## bare monoclinic ZrO2(-111), surface Zr atom (bonded to 6 O, and to F of the adsorbate; 1.3 Å below the adsorbate-free surface's top heavy atom; one of 2 alike) beside intact adsorbed BF3, coverage 0.75 per nm²
HSE06 ΔSCF on r²SCAN+rVV10 geometries results
remark: its lab check passed, but had no case like this; less sure for a transition metal in a compound
Zr 3d5/2 relative binding energy (substrate line set to zero): 0.23 eV